Simulation summary

At the r2SCAN+U+rVV10 level, CsRbCoCl4 (P21/m) shows a hole effective mass along [010] of 6.1 mₑ, a m_h* (9° from a) of 24 mₑ and a hole effective mass at 9° from the normal to the ab plane of 39 mₑ.
At the r2SCAN meta-GGA level, Sr2Ge3 (Cmcm) shows a small-sphere absorption in water over the 400–700 nm range of 13 μm²/μm³ and a small-sphere absorption in water over the 700–1350 nm range of 10 μm²/μm³.
According to r2SCAN meta-GGA, ScZrGaAl (P2/m) has an occupation n_4p per Ga atom of 2.3, an occupied Ga 4p band centre relative to E_F of -2.65 eV, an occupation n_3p per Al atom of 2.3 and an occupied Al 3p band centre relative to E_F of -2.65 eV.
At the r2SCAN meta-GGA level, Sc5Ga2Ge (I4/mcm) shows an EFG V_zz (Ga) of 4.45 ×10²¹ V/m², a Ga quadrupolar asymmetry parameter η_Q of 0.96, a magnitude of the Ga quadrupole coupling constant of 18.4 MHz, a highest zero-field quadrupole resonance frequency of the Ga nuclei of 10.5 MHz, an EFG V_zz (Ge) of 1.64 ×10²¹ V/m² and a Ge quadrupolar asymmetry parameter η_Q of 0.00.
At the r2SCAN+U+rVV10 level, Ni(O2)Cl (P-1) shows a magnetisation μ_0M of 0.20 T and a spin polarisation at the Fermi level of 100 %.
According to r2SCAN meta-GGA, InPuO4 (Cmmm) has a volume per atom of 13.7 A^3/atom.
According to r2SCAN shifted to the HSE06 gap, AgVTeO6 (P-31c) has a n_⊥c (λ = 589 nm) of 3.32 and a refractive index for 589 nm light polarised parallel to the c-axis of 3.57.
At the r2SCAN meta-GGA level, La14MgSn (P4/mmm) shows a density of states at the Fermi energy including spin-orbit interaction of 1.03 per eV per atom.
At the r2SCAN meta-GGA level, NdPt2Ge2 (I4/mmm) shows a NN Ge–Ge separation of 2.50 Å, a d_NN(Pt–Ge) of 2.52 Å and a d_NN(Nd–Pt) of 3.32 Å.
At the r2SCAN meta-GGA level, Mn2Rh (Pnma) shows a largest sphere-integrated spin magnetisation of 3.83 Bohr magnetons and an energy of the lowest competing magnetic order relative to the lowest altermagnetic order of -122 meV per magnetic atom.
At the r2SCAN meta-GGA level, Pd5SbP (P4/mmm) shows a G-modulus of 37.6 GPa, a Young's modulus of 105 GPa, a transverse contraction ratio of 0.39, a D_calc of 10.3 g/cc, a hydrostatic bulk modulus of 162 GPa and a Ranganathan–Ostoja-Starzewski anisotropy index of 0.27.
According to r2SCAN meta-GGA, CaAg2Ga5 (Immm) has a spectral width of the indefinite-permittivity range of 0.00 eV and an interband ε_2 averaged over 800–2500 nm of 50.
According to r2SCAN+rVV10, Cs2KAt3 (P-3m1) has a basal-plane hole effective mass of 2.7 mₑ and a m*_h,∥c of 3.1 mₑ.
According to r2SCAN+rVV10, BaAg2SiTe2S2 (C2) has a bulk modulus K of 38 GPa.
At the r2SCAN meta-GGA level, Ba6La2Al4O15 (P2/c) shows a ΔE_hull of 0.0 meV/atom, a cohesion energy of 6.12 eV per atom and a D_calc of 5.37 g/cc.
At the r2SCAN shifted to the HSE06 gap level, Ba4VN4 (P-1) shows a calculated blueshift of the absorption onset from the bandgap of 0.10 eV, a photon energy at which the direct absorption coefficient reaches 10 μm⁻¹ of 0.60 eV, an optical absorption coefficient for vertical transitions at a wavelength of 589 nm of 9.2 per μm and an ideal solar cell efficiency for a 0.5 μm thick absorber with direct absorption only of 7.9 %.
At the r2SCAN meta-GGA level, EuIr2Si2 (I4/mmm) shows a reflectance dip wavelength of 400 nm and a reflectivity at the dip wavelength of 34 %.
According to r2SCAN meta-GGA, SrIn3Sn (Cmcm) has a volume per atom of 30.3 A^3/atom.
At the r2SCAN+rVV10 level, 1T-manganese diselenide shows an occupation n_3d per Mn atom of 5.3, an occupied Mn 3d band centre relative to E_F of -3.64 eV, an occupation n_4p per Se atom of 4.5 and an occupied Se 4p band centre relative to E_F of -3.24 eV.
According to r2SCAN meta-GGA, ordered ScMg0.8Zn0.2 (P4/mmm) has a magnetisation μ_0M of 0.017 T and a spin polarisation at the Fermi level of 8 %.
According to r2SCAN meta-GGA, Ba2AgAu6Sn (C2/m) has a bare Drude plasma energy of 3.08 eV, a lowest bare plasma energy over all polarisations of 2.08 eV, a negative of the ratio of the real to the imaginary part of the permittivity at 633 nm of 0.55, a fraction of incident sunlight absorbed by an opaque specimen of 38 %, a daylight transmission at 10 nm thickness of 33 % and a spectral width of the indefinite-permittivity range of 0.00 eV.
According to r2SCAN meta-GGA, PmP3O9 (Cc) has an average electron effective mass of 0.57 mₑ.
According to r2SCAN+rVV10, dicesium pentasulfide (P2_12_12_1) has an average QTAIM charge of Cs of 0.81 e and an average QTAIM charge of S of -0.33 e.
At the r2SCAN meta-GGA level, Pt5Sn2 (P4/mmm) shows a ρλ product along the least favorable axis of 34.0 ×10⁻¹⁶ Ω m².
According to r2SCAN+rVV10, C2H8N2 (P21/c) has an average electron effective mass of 0.71 mₑ.
According to r2SCAN meta-GGA, Zr2Mn3Ir (R-3m) has a magnitude of the Zr spin magnetic moment with spin-orbit coupling of 0.28 Bohr magnetons, a magnitude of the Mn spin magnetic moment with spin-orbit coupling of 3.19 Bohr magnetons and a net spin moment μ_S from a spin-orbit calculation of 2.47 μB per formula unit.
According to r2SCAN meta-GGA, HfTiRh (I4mm) has a density of states at the Fermi energy including spin-orbit interaction of 0.57 per eV per atom and a cohesive energy per atom with spin-orbit coupling (SOC) of 5.94 eV per atom.
At the r2SCAN meta-GGA level, Ni2Pt4Cu3 (C2/m) shows an intraband plasma frequency of 4.62 eV, a root mean square (RMS) electron velocity on the Fermi surface of 4.09 ×10⁵ m/s, a ρ·λ of 12.2 ×10⁻¹⁶ Ω m², a minimum unscreened plasma frequency of 4.35 eV, a ħω_p (max) of 5.01 eV and a ρ_0λ along the best axis of 9.80 ×10⁻¹⁶ Ω m².
According to r2SCAN+rVV10, Np2H2Br3Cl (P3m1) has a magnitude of the Np spin magnetic moment with spin-orbit coupling of 3.20 Bohr magnetons and a net spin moment μ_S from a spin-orbit calculation of 3.88 μB per formula unit.
At the r2SCAN meta-GGA level, LaPd4Si12 (Im-3) shows an imaginary dielectric function ε_2 (interband only) at 0.5 eV of 100, an imaginary dielectric function ε_2 (interband only) at 0.75 eV of 67, an imaginary dielectric function ε_2 (interband only) at 1 eV of 42, an imaginary dielectric function ε_2 (interband only) at 1.25 eV of 29, an imaginary dielectric function ε_2 (interband only) at 1.5 eV of 20 and an imaginary dielectric function ε_2 (interband only) at 2 eV of 21.
According to r2SCAN meta-GGA, Mg3Au4 (I4/mmm) has an ε′(633 nm) of -21 and an imaginary part of the dielectric constant at a wavelength of 633 nm of 12.
According to r2SCAN meta-GGA, Hf5Ga3B (P6_3/mcm) has a L* value of 77, a CIE a* of 3, a b* coordinate in CIELAB colour space of 1 and a chroma in the CIE L*a*b* colour space of 3.